Computed values

Within ωB97X-D3(BJ), the gas-phase oxidative addition Ru(dmbd)(CO)2 + CH3CH2I → Ru(C2H5)(dmbd)I(CO)2 (dmbd: 2,3-dimethylbutadiene) is found to have an atomic charge of Ru in the first reactant from Hirshfeld population analysis of 0.30 e, a reacting C-I bond distance in reactant 2 of 2.13 angstrom, a Mayer bond order of the reacting C-I bond in the second reactant of 1.03 and a Hirshfeld charge q(C) at the reaction centre of the second reactant of -0.08 e.